Computed values

| crystal | symmetry | system | method | remark | result |
|---|---|---|---|---|---|
| (2×1)-reconstructed Si(100) surface with each dimer atom capped by a single H | - | band of the antisymmetric deformation of CH3 bonded to C (mixed with the antisymmetric deformation of CH3 bonded to O; 4 modes per cell) at the reacting site after the step Si-H* + Hf(MeCp)2Me(OMe) → Si-Hf(MeCp)2(OMe)* + CH4, 1.2 nm² cell | rev-vdW-DF2 | the product may have lower forms | harmonic wavenumber (intensity-weighted mean) 1442 cm-1 |
| α-cristobalite SiO2(101) with a single-silanol density of 4.9 nm⁻² | - | band of the bend of OH bonded to Si (mixed with the Si-O stretch of OH bonded to Si; motion of the slab's own bonds; the lower in wavenumber of 2 such; 4 modes per cell) at the reacting site before the step O-MoOCl3* + H2O → O-MoOCl2(OH)* + HCl (earlier: MoOCl4 binds at O-H and loses Cl as HCl), 1.6 nm² cell | rev-vdW-DF2 | such values missed their lab check in r2SCAN+rVV10 | harmonic wavenumber (intensity-weighted mean) 872 cm-1 |
| clean (110) surface of molybdenum | - | band of the O-H stretch of OH bonded to three Mo (one mode per cell) at the reacting site before the step OH* → O* + H* (earlier: OH is adsorbed alone), 1.1 nm² cell | PBEsol | such values missed their lab check in r2SCAN+rVV10 | harmonic wavenumber 3635 cm-1 |
| diamond-cubic germanium | - | substitutional magnesium (MgGe), at the measured lattice, charge -2, Td symmetry, local vibrational mode: the only one, 3-fold degenerate | HSE06 | the cell may be too small | harmonic wavenumber (64-site cell, one k-point) 373 cm-1 |
| β-phase Si3N4 (0001) surface with areal densities of 6.0 NH2/nm² and 6.0 NH/nm² | - | gain peak (mostly the N-H stretch of weakly hydrogen-bonded NH bonded to two Si) in the infrared difference spectrum (after less before, reacting groups only, field normal to the surface, 20 cm-1 line width) of the step N-H* + MoCl5 → N-MoCl4* + HCl, 1.5 nm² cell | r²SCAN+rVV10 | such values missed their lab check in r2SCAN+rVV10; other bonds also changed, which the equation doesn't show; the product may have lower forms | harmonic wavenumber 3472 cm-1 |
| wurtzite gallium nitride | P63mc | nitrogen–aluminum complex (N_i–Al_Ga), charge +1, Cs symmetry, local vibrational mode: the 2nd highest of 6, mainly a stretch of N-Al | RPBE at r²SCAN's lattice | may lie within the host's longitudinal optical band | harmonic wavenumber 764 cm-1 |
| bixbyite indium(III) oxide | Ia-3 | oxygen–titanium complex (O_i–Ti_In), charge -1, C1 symmetry, local vibrational mode: the 3rd highest of 4 | PBEsol at r²SCAN's lattice | its lab check passed, but had no case like this | harmonic wavenumber 662 cm-1 |
| bare Rh(111) | - | band of the symmetric Rh-F stretch of F bonded to three Rh (one mode per cell) at the reacting site before the step F* + H* → HF (earlier: HF dissociates at a bond to H), 1.0 nm² cell | PBEsol | such values missed their lab check in r2SCAN+rVV10 | harmonic wavenumber 359 cm-1 |